formula & symmetry & system & method & remark & result \\
\hline
amorphous InGaZnO$_4$ quenched at 3 K/ps & - & O atom (of a hydroxyl; neighbours Ga at 2.03 Å (which has 5 O), In at 2.26 Å (6 O), Zn at 2.38 Å (5 O); H at 0.968 Å; 0.97 Å from the defect) at interstitial H (charge +1; as a hydroxyl; nearest metals Ga at 2.5 Å, Zn at 2.7 Å, Zn at 2.7 Å, In at 2.8 Å and Zn at 2.8 Å) & LAK on r2SCAN geometries & such values missed their lab check; a learned potential made the glass & ¹⁷O quadrupolar coupling constant C_Q -7.45 MHz; electric field gradient asymmetry parameter 0.16 \\
surface dissociation step Ti(NH)Br$_2$* + * → TiNBr$_2$* + H* on N/Ti-terminated TiN(100) & - & - & RPBE//rev-vdW-DF2 & - & E$_a$ from the adsorbed reactant 1.31 eV \\
α-cristobalite SiO2(101) with 4.9 Si-CH3 per nm² & - & N atom (in F2N; bonded to 2 F, and to C of the surface) of reacted NF3 (split into CH3F2N (with CH3 from the slab, with no bond to the surface) and F (on Si)), coverage 0.61 per nm² & r2SCAN+rVV10 & other products may be lower & shortest N–F bond length 1.41 Å; d$_{max}$(N–F) 1.43 Å; distance from adsorbate N to the bonded surface C atom 1.46 Å; height h above the top non-H atom of the adsorbate-free slab 0.7 Å \\
h-BN & - & Pt$_{\mathrm{i}}$, with the pure elements as reservoirs & rev-vdW-DF2 with HSE06 band edges & a lower state may be missing; not checked against measurements & E$_{form}$ (E$_F$ at midgap) 3.91 eV; most stable charge state with the Fermi level at midgap 0.00 e \\
MeCHO adsorbed on bare α-MoO3(010) & - & coverage 0.77 per nm², reacted: 1 of its C on 1 O, rearranged, and in the adsorbate 1 C-H bond opened and 1 O-H bond formed & HSE06-D3//r2SCAN+rVV10 & other products may be lower & reactive adsorption energy from the gas (negative if exothermic) -1.36 eV \\
Li substituting for Al at the 180° domain wall on (10$\bar{1}$0) in wurtzite AlN & - & the zigzag inversion boundary IDB*, charge -2, one defect per 93 Å² of wall & LDA on r2SCAN+rVV10 geometries & not checked against measurements; uncorrected for its images' field, which can attract the wall & defect-to-DW binding energy (positive means attraction) 0.257 eV; absolute difference in defect energy between the two domains 0.000 eV \\
a Si dangling bond (backed by three Si) with added NH2 near the interface of HfO2 on Si(001) & - & 0.6 Å into the Si from interface 1, the upper (001) face of Si against HfO2 & HSE & one site in one model; the site was built around H, so may be tight; a lower structure may be missing; the passivant also bonds to other atoms; not checked against measurements & free-radical NH$_2$ binding energy (positive for binding), total charge 0 unchanged 3.18 eV; binding energy (positive if bound) relative to a free NH2 radical (Fermi level at mid-gap of Si) 3.18 eV; binding energy (positive if bound) relative to a free NH2 radical (Fermi level at the CBM of Si) 2.90 eV \\
Zn-O bond cleavage in Zn(OH)(H$_2$O)$_2$-OZn(OH)(H$_2$O)$_2$ (a cluster model for In, Ga, Zn or Sn oxides such as IGZO or ITO) by aqueous HF & - & 3 further explicit waters, etchant at 1 mol/L, a path on which the metal first binds the new group & r2SCAN-D4/SMD//B3LYP-D4 & this method missed its lab check; includes the metal's uptake of water; the metal may hold too few waters; forms with a further bridge, which can be much lower, were left out & complexation free energy at 25 °C (reactant complex minus separated reactants) -35.9 kJ mol⁻¹; free energy of the Zn–F bond-forming transition state TS1 relative to the isolated reactants at 25 °C -26.7 kJ mol⁻¹; relative Gibbs energy ΔG of the intermediate (bond uncleaved, incoming non-water group bound to the metal, 25 °C, separated reactants as zero) -37.9 kJ mol⁻¹; ΔG(isolated reactants → transition state 2) for cleavage of the Zn–O bond at 25 °C -7.6 kJ mol⁻¹; Gibbs energy ΔG of the post-reactive complex relative to the reactants at infinite separation (25 °C) -30.4 kJ mol⁻¹ \\
the transition state of the gas-phase oxidative addition IrH(CO)3 + H2 → IrH3(CO)3 & - & singlet path & ωB97X-D3(BJ) & - & magnitude of ν$_{imag}$ 222 1/cm; Hirshfeld charge of the first reactant fragment -0.01 e \\
gaseous Ir(acac)(CO) & - & name: (acetylacetonato)(carbonyl)iridium & B2GP-PLYP-D3(BJ)//ωB97X-D3(BJ) & not checked against measurements & IE_v 7.75 eV; adiabatic ionisation potential (AIP) 7.64 eV; vertical first electron affinity 1.32 eV; adiabatic EA 1.75 eV; anion vertical electron detachment energy (VEDE) 2.52 eV \\
Ruddlesden-Popper phase Sr$_3$Ti$_2$O$_7$ with 4 Ba substituted for Sr in a cell of 2 formula units & - & lowest arrangement found, stress-free, space group Fmm2 & r2SCAN+rVV10 & not checked against measurements & ECN of Sr 11.9; largest Sr displacement magnitude u$_{max}$ from ideal positions 0.07 Å; avg. bond distance for Ti 1.965 Å; shortest bond distance involving titanium 1.920 Å; ECN of Ti 5.9; largest Ti displacement magnitude u$_{max}$ from ideal positions 0.10 Å \\
a free-standing (110) film of 8 cation layers cut from monoclinic (P21/c) HfO2 & - & with 2 H2O taken up on each face per 38 Å² cell & r2SCAN on r2SCAN+rVV10 geometries & not checked against measurements; sensitive to the arrangement of H & unsigned vacuum potential jump ΔV$_{vac}$ between opposite faces 0.01 eV \\
Si(OEt)4 adsorbed on Ru(0001), with a quarter layer of O in hcp hollows (2×2) & - & coverage 0.99 per nm², intact & rev-vdW-DF2 & not checked against measurements & adsorption energy E$_{ads}$ (negative = exothermic) -1.21 eV \\
HI* → H* + I* on O-precovered Mo(110) (10.7 O/nm²) & - & 1.12 nm² cell & r2SCAN+rVV10//rev-vdW-DF2 & not checked against measurements; the layer rearranges into a lower form than its reference; the layer has a lower arrangement that the search missed & reaction energy at infinite separation of the adsorbed species -1.92 eV \\
wurtzite GaN & P6$_3$mc & Cu$_{\mathrm{Ga}}$, charge -1, 1 unpaired electron, no free-carrier scattering, averaged over directions & PBEsol (partly with r2SCAN force constants) + T-matrix and Boltzmann transport & the same calculation in r2SCAN missed its lab check on dopants that give free carriers; the defect's scattering is probably a little low; leaves out scattering by the defect's spin or reorientation; rough, as it's largely extrapolated to long waves; sensitive to a small gap between the defect's levels & lattice thermal conductivity κ$_L$ (300 K, 1e21 defects/cm³) 14.7 W/(m K) \\
cubic Cu & Fm$\bar{3}$m & free-standing (111) slab, 1.24 nm thick,, 6 atomic layers, with 9 N atoms/nm² adsorbed in an ordered layer on the top face & r²SCAN & the adsorbed layer is unstable against desorbing as molecules & N height above the topmost atom of the film 0.99 Å; minimum distance between adsorbed N and its nearest Cu neighbor 1.82 Å \\